Simulation summary

Formula & Case & Method & Shortest Ru–Ru bond length [angstrom] & Longest Ru–Ru bond [angstrom] & Bond length between surface Ru and adsorbate O [angstrom] \\
\hline
Ru(0001) slab with an ordered (2×2) overlayer of O adatoms in threefold hcp positions (¼ monolayer) & surface Ru atom (bonded to 9 Ru, and to O of the adsorbate; 1.1 Å below the adsorbate-free surface's top heavy atom) beside intact adsorbed AlMe2(OiPr), coverage 0.99 × 10¹⁴ cm⁻² & r2SCAN+rVV10 & 2.60 & 2.75 & 2.16 \\